formula, space group, case, functional, remark, E_surf [J/m2]
Ag9Cu (101) surface, "P4/mmm, tetragonal", 11.3 Å film, PET-OMAD-S (machine-learned potential), -, 1.3
Al2PAs (100) surface, "Pca21, orthorhombic", 6.8 Å film, SCAN, doubtful: it includes the strain energy of another functional's geometry, 0.4
Hg2ZnSe3 (11-20) surface, "P3m1, trigonal", 6.3 Å film, PBEsol+D3(BJ), doubtful: it includes the strain energy of another functional's geometry, 0.5
HfTiPdCu, P4mm, "(110) surface, 9.1 Å film", PBEsol, -, 1.9
V3Mo (110) surface, "Fm-3m, cubic", 6.4 Å film, r2SCAN+SOC, doubtful: it includes the strain energy of another functional's geometry, 2.8
Fr2Zn2Te3 (010) surface, "C2/m, monoclinic", 6.7 Å film, mBEEF, doubtful: it includes the strain energy of another functional's geometry, 0.1
Rh3Pt, P4/mmm, "(110) surface, 7.6 Å film", r2SCAN+rVV10, doubtful: it includes the strain energy of another functional's geometry, 2.9
CaY2O2 (100) surface, "I4/mmm, tetragonal", 3.9 Å film, SevenNet-0 (machine-learned potential), -, 0.6